With r2SCAN on HSE06 geometries, we obtain for N on O's site next to Ta on Hf's site in monoclinic HfO2 (space group P21/c) (charge +1, spin 1/2, on the O site with 3 Hf at a mean 2.08 Å, about C1 symmetry, nucleus: O with 3 Hf at 2.05 to 2.13 Å, 2.79 Å from the atom with the most spin) (remark: this charge is never the stable one; in a test radical the isotropic part was over 25% off the all-electron value) an isotropic hyperfine parameter a for ¹⁷O of -8.15 MHz and a uniaxial hyperfine constant b of the oxygen-17 nucleus (A∥ = a + 2b) of -5.01 MHz.